First-principles data

BaSrBeAs2 (Cm)
functional: HSE06
E_mix (ref. Sr2BeAs2 and Ba2BeAs2, both Cmc21): 9.686 meV per atom